With r²SCAN, we obtain for ScAlN2 (R3m) a lattice constant a of 3.259 Å, a lattice constant c of 16.25 Å, a density of 3.331 g/cm³, a mean distance to the nearest neighbour of 1.948 Å, a shortest distance from Al to its first shell of neighbours of 1.887 Å and a longest distance from Al to its first shell of neighbours of 1.972 Å.